compound, symmetry, system, method, remark, result
LuW2Mo, P4/nmm, -, r²SCAN, -, net magnetic moment 0.0 μB per atom
TlAg2Zn2(AsO4)3, "I41/acd, no. 142", -, r²SCAN, -, bulk modulus 117 GPa
Lu16NiTi15O56, "R-3m, no. 166", -, r²SCAN, -, density 7.47 g/cm³; energy above competing phases 19 meV/atom; cohesive energy 6.96 eV/atom
Bi3Sb2I2F13, Cc, -, r2SCAN+D4, -, calculated band gap 3.0 eV
ZrVZn4, P4/mmm, (110) surface, r²SCAN, -, surface energy 1.4 J/m²
ZnIn2SiP4, "I-4, no. 82", -, r2SCAN+rVV10, -, shear modulus 44 GPa; Young's modulus 112 GPa
La3AlO6, Cmc21, -, "r2SCAN+U ΔSCF, scaled to measurement", -, estimated energy of Ce³⁺'s lowest 4f-5d absorption 3.05 eV
PbNiO3, "R3c, no. 161", -, HSE, -, formation energy -1.0 eV per atom
BC9N2, "Cm, no. 8", -, r2SCAN+rVV10, -, formation energy -0.1 eV per atom
Bi3VO7, "P-1, no. 2", -, r²SCAN, -, shear modulus 27 GPa; Young's modulus 64 GPa
Y2O2(CO3), "C2/c, no. 15", -, r2SCAN+D4, -, bulk modulus 145 GPa
Mg2ZnO3, "C2/m, no. 12", -, r²SCAN, -, "electrons' distance to the next band at their edge 3.86 eV; holes' least distance to the next band, among the states near their edge 0.00 eV; hole mass in the lightest direction 0.83 mₑ; hole mass in the heaviest direction 5.63 mₑ; distance from the holes' edge to the other spin's 0.00 eV; holes' distance to the next band at their edge 0.14 eV"
Nb2Ge, "Pnma, no. 62", -, GGA-PBEsol, -, formation energy -0.5 eV per atom
AgV2O6, P-1, -, r2SCANh, -, volume 12 Å³ per atom
Lu2SCl4, "P-1, no. 2", -, r²SCAN, -, net magnetic moment 0.0 μB per atom
Mo2GaN(20-21), "P63/mmc, no. 194", -, GGA-PBEsol, perhaps lowered by a distortion, surface energy 1.6 J/m²